Computed values

Within hybrid DFT (HSE06), a (100)-oriented surface of La3Si2C2 in #139 (9.5 Å thin film) is found to have a computed band gap of 0.0 eV.
Within SCAN, BaPbHfZrO6 in #216 is found to have an electron effective mass m* of 0.38 m_0.
Within hybrid DFT (HSE06), Ta at the Nb position (site 2 of 2) in Ti5Nb3CN7 in #8 (substitution level 1/6) is found to have an energy of substitution of 0.0 eV.
Within r²SCAN+D3(BJ), the neutral Se vacancy (site 1 of 3) in Sb2SSeTe in #1 (cell size N_atoms = 30) is found to have an average displacement of first-nearest-neighbor atoms away from the defect site of -0.252 Å and a maximum change in position of a host atom of 0.809 Å.